Computed values

clean W(110) vs. amorphous SiO2 with 4.1 OH/nm², initial uptake of (2,4-dimethylpentadienyl)(ethylcyclopentadienyl)ruthenium with no inhibitor, precursor supplied at 10 Pa
functional: transition-state theory on r2SCAN+rVV10 (no better than guessing on published processes)
remark: this method missed its lab check on sticking probabilities; first steps on ideal surfaces, not a film's selectivity; one patch of a glass that a learned potential made; the limits are for a further step that takes 1 s or no time; the slab has a lower form; this approach missed its lab check on selectivity; uptake on SiO2 is rough; uptake on W(110) may be too high
lower limit of log10 of the uptake rate on W(110) over that on SiO2 (150 °C): 0.0
upper limit of log10 of the uptake rate on W(110) over that on SiO2 (150 °C): 7.8